compound	space group	system	theory	remark	result
single Ru atom on freestanding 1T-TiS2 monolayer with two S vacancies at nearest sites on opposite faces	-	-	rev-vdW-DF2 on r²SCAN+rVV10 geometries	the same calculation in r2SCAN+rVV10 missed its lab check; includes a lasting relaxation of the sheet; the empty opening is metastable	E_bind at the most favourable binding site, free-atom reference, positive when bound 5.77 eV; transition-state energy relative to the isolated atom, for passage through the sheet -5.02 eV; energy relative to an adatom on the pristine sheet at its deepest site -0.36 eV; ΔETS for passing through the sheet (ref. adatom on pristine sheet) 0.40 eV
Au adatom on free-standing graphene with a 21.8° tilt grain boundary of pentagon-heptagon pairs	-	-	RPBE on r²SCAN+rVV10 geometries	the same calculation in r2SCAN+rVV10 missed its lab check	E_bind at the most favourable binding site, free-atom reference, positive when bound 0.14 eV; transition-state energy relative to the isolated atom, for passage through the sheet 6.59 eV; energy relative to an adatom on the pristine sheet at its deepest site -0.35 eV; ΔETS for passing through the sheet (ref. adatom on pristine sheet) 6.38 eV
single Sr atom on a freestanding h-BN sheet, one layer thick, with one N atom removed	-	-	rev-vdW-DF2 on r²SCAN+rVV10 geometries	the same calculation in r2SCAN+rVV10 missed its lab check	E_bind at the most favourable binding site, free-atom reference, positive when bound 1.32 eV; transition-state energy relative to the isolated atom, for passage through the sheet 4.84 eV; energy relative to an adatom on the pristine sheet at its deepest site -1.09 eV; ΔETS for passing through the sheet (ref. adatom on pristine sheet) 5.07 eV
Mo	Im-3m	Ti-H pair (Ti on Mo's site and interstitial H), 108-site supercell, 2.81 Å apart, sharing 2 host neighbours, H beside 4 Mo	PBEsol on rescaled r²SCAN geometries	not checked against measurements	binding energy (positive for attraction) 0.091 eV
single Ir atom on freestanding 1T-SnS2 monolayer with two S vacancies at nearest sites on opposite faces	-	-	rev-vdW-DF2 on r²SCAN+rVV10 geometries	the same calculation in r2SCAN+rVV10 missed its lab check	E_bind at the most favourable binding site, free-atom reference, positive when bound 7.14 eV; transition-state energy relative to the isolated atom, for passage through the sheet -4.88 eV; energy relative to an adatom on the pristine sheet at its deepest site -1.01 eV; ΔETS for passing through the sheet (ref. adatom on pristine sheet) 1.25 eV
one Pt atom on suspended graphene with a hexa-vacancy comprising one hexagonal ring	-	-	RPBE on r²SCAN+rVV10 geometries	the same calculation in r2SCAN+rVV10 missed its lab check	E_bind at the most favourable binding site, free-atom reference, positive when bound 8.01 eV; energy relative to an adatom on the pristine sheet at its deepest site -6.92 eV
lone Ti adatom on suspended monolayer graphene with a Stone-Wales defect	-	-	RPBE on r²SCAN+rVV10 geometries	the same calculation in r2SCAN+rVV10 missed its lab check	E_bind at the most favourable binding site, free-atom reference, positive when bound 2.63 eV; transition-state energy relative to the isolated atom, for passage through the sheet 0.55 eV; energy relative to an adatom on the pristine sheet at its deepest site -1.50 eV; ΔETS for passing through the sheet (ref. adatom on pristine sheet) 1.68 eV
single Sb atom on freestanding graphene with a divacancy reconstructed into three pentagons and three heptagons	-	-	rev-vdW-DF2 on r²SCAN+rVV10 geometries	the same calculation in r2SCAN+rVV10 missed its lab check	E_bind at the most favourable binding site, free-atom reference, positive when bound 0.88 eV; transition-state energy relative to the isolated atom, for passage through the sheet 5.06 eV; energy relative to an adatom on the pristine sheet at its deepest site -0.70 eV; ΔETS for passing through the sheet (ref. adatom on pristine sheet) 5.24 eV
aluminium (Al)	Fm-3m	Si_Al-H_i pair, 108-site supercell	PBEsol on rescaled r²SCAN geometries	not checked against measurements; takes r2SCAN's k-mesh correction, which is too large for this functional	binding energy of the lowest-energy configuration found (positive = attractive) 0.004 eV
single Cr atom on freestanding 1T-HfSe2 monolayer with two Se vacancies at nearest sites on opposite faces	-	-	rev-vdW-DF2 on r²SCAN+rVV10 geometries	the same calculation in r2SCAN+rVV10 missed its lab check; the empty opening is metastable	E_bind at the most favourable binding site, free-atom reference, positive when bound 2.70 eV; transition-state energy relative to the isolated atom, for passage through the sheet -1.77 eV; energy relative to an adatom on the pristine sheet at its deepest site -0.27 eV; ΔETS for passing through the sheet (ref. adatom on pristine sheet) 0.66 eV
copper (Cu)	Fm-3m	Cl_Cu-H_i pair, 108-site supercell, 2.46 Å apart, sharing no host neighbours, H beside 5 Cu	DFT-r2SCAN	not checked against measurements	binding energy (positive for attraction) 0.099 eV
single Au atom on S-deficient freestanding monolayer 1T-SnS2, one S atom removed from the top surface	-	-	RPBE on r²SCAN+rVV10 geometries	the same calculation in r2SCAN+rVV10 missed its lab check	E_bind at the most favourable binding site, free-atom reference, positive when bound 2.03 eV; transition-state energy relative to the isolated atom, for passage through the sheet -0.34 eV; energy relative to an adatom on the pristine sheet at its deepest site -1.16 eV; ΔETS for passing through the sheet (ref. adatom on pristine sheet) 0.53 eV
Rh adatom on free-standing graphene with a 21.8° tilt grain boundary of pentagon-heptagon pairs	-	-	RPBE on r²SCAN+rVV10 geometries	the same calculation in r2SCAN+rVV10 missed its lab check	E_bind at the most favourable binding site, free-atom reference, positive when bound 1.54 eV; transition-state energy relative to the isolated atom, for passage through the sheet 3.35 eV; energy relative to an adatom on the pristine sheet at its deepest site -0.64 eV; ΔETS for passing through the sheet (ref. adatom on pristine sheet) 4.25 eV
isolated Fe atom on defective free-standing ML 1H-NbS2 (one V_S, upper S sublayer)	-	-	rev-vdW-DF2	the same calculation in r2SCAN+rVV10 missed its lab check	E_bind at the most favourable binding site, free-atom reference, positive when bound 4.34 eV; transition-state energy relative to the isolated atom, for passage through the sheet -2.61 eV; adsorption energy at the most stable site relative to bulk Fe, negative if more stable than the bulk 0.69 eV; relative energy of the pass-through transition state (zero: Fe atom in its bulk) 2.42 eV; energy relative to an adatom on the pristine sheet at its deepest site 0.36 eV; ΔETS for passing through the sheet (ref. adatom on pristine sheet) 2.10 eV
1H-WS2 monolayer, free-standing, with two side-by-side S vacancies in the upper S plane and one Cu atom	-	-	HSE06+rVV10 on r²SCAN+rVV10 geometries	the same calculation in r2SCAN+rVV10 missed its lab check	E_bind at the most favourable binding site, free-atom reference, positive when bound 2.89 eV; transition-state energy relative to the isolated atom, for passage through the sheet 1.65 eV; energy relative to an adatom on the pristine sheet at its deepest site -1.93 eV; ΔETS for passing through the sheet (ref. adatom on pristine sheet) 2.61 eV
one Cr atom on free-standing monolayer 1H-MoS2 with a vacancy of one Mo and all its six S neighbours	-	-	rev-vdW-DF2 on r²SCAN+rVV10 geometries	the same calculation in r2SCAN+rVV10 missed its lab check; the empty opening is metastable	E_bind at the most favourable binding site, free-atom reference, positive when bound 5.21 eV; energy relative to an adatom on the pristine sheet at its deepest site -3.83 eV
one Ni atom on free-standing monolayer 1T-PtSe2 with one Se vacancy in the upper face	-	-	RPBE on r²SCAN+rVV10 geometries	the same calculation in r2SCAN+rVV10 missed its lab check	E_bind at the most favourable binding site, free-atom reference, positive when bound 3.82 eV; transition-state energy relative to the isolated atom, for passage through the sheet -2.44 eV
single Co atom on suspended monolayer h-BN with a B monovacancy, 6% biaxial tension applied	-	-	r²SCAN+rVV10	this method missed its lab check	E_bind at the most favourable binding site, free-atom reference, positive when bound 8.97 eV; adsorption energy at the most stable site relative to bulk Co, negative if more stable than the bulk -4.08 eV; energy relative to an adatom on the pristine sheet at its deepest site -7.97 eV
single Ir atom on freestanding monolayer 1H-MoS2 with a top-and-bottom S pair both substituted by O	-	-	RPBE on r²SCAN+rVV10 geometries	the same calculation in r2SCAN+rVV10 missed its lab check; a site away from the opening is lower	E_bind at the most favourable binding site, free-atom reference, positive when bound 1.80 eV; energy relative to an adatom on the pristine sheet at its deepest site 0.64 eV
one Sn atom on free-standing monolayer 1T-HfS2 with one S vacancy in the upper face	-	-	rev-vdW-DF2 on r²SCAN+rVV10 geometries	the same calculation in r2SCAN+rVV10 missed its lab check	E_bind at the most favourable binding site, free-atom reference, positive when bound 3.01 eV; transition-state energy relative to the isolated atom, for passage through the sheet 0.82 eV; energy relative to an adatom on the pristine sheet at its deepest site -0.76 eV; ΔETS for passing through the sheet (ref. adatom on pristine sheet) 3.07 eV
one Ni atom on free-standing graphene with a divacancy rebuilt as three pentagons and three heptagons	-	-	RPBE on r²SCAN+rVV10 geometries	the same calculation in r2SCAN+rVV10 missed its lab check	E_bind at the most favourable binding site, free-atom reference, positive when bound 1.73 eV; transition-state energy relative to the isolated atom, for passage through the sheet 1.21 eV; energy relative to an adatom on the pristine sheet at its deepest site -0.98 eV; ΔETS for passing through the sheet (ref. adatom on pristine sheet) 1.97 eV
single Ca atom on freestanding 1H-NbS2 monolayer with an S divacancy formed by removing the top and bottom S atoms of one column	-	-	r²SCAN+rVV10 on rev-vdW-DF2 geometries	this method missed its lab check; noisy, as this method makes the sheet falsely magnetic; a lower state that displaces an atom of the sheet isn't counted	E_bind at the most favourable binding site, free-atom reference, positive when bound 4.96 eV; energy relative to an adatom on the pristine sheet at its deepest site 0.37 eV
isolated In atom on defective free-standing ML 1H-MoTe2 (one V_Te, upper Te sublayer)	-	-	r²SCAN+rVV10	this method missed its lab check	E_bind at the most favourable binding site, free-atom reference, positive when bound 2.88 eV; transition-state energy relative to the isolated atom, for passage through the sheet 0.82 eV; adsorption energy at the most stable site relative to bulk In, negative if more stable than the bulk -0.23 eV; relative energy of the pass-through transition state (zero: In atom in its bulk) 3.47 eV; energy relative to an adatom on the pristine sheet at its deepest site -1.61 eV; ΔETS for passing through the sheet (ref. adatom on pristine sheet) 2.09 eV
one ruthenium atom on a free-standing graphene sheet with a single carbon vacancy	-	-	HSE06+rVV10 on r²SCAN+rVV10 geometries	the same calculation in r2SCAN+rVV10 missed its lab check	E_bind at the most favourable binding site, free-atom reference, positive when bound 8.35 eV; transition-state energy relative to the isolated atom, for passage through the sheet -4.14 eV; energy relative to an adatom on the pristine sheet at its deepest site -7.00 eV; ΔETS for passing through the sheet (ref. adatom on pristine sheet) -2.78 eV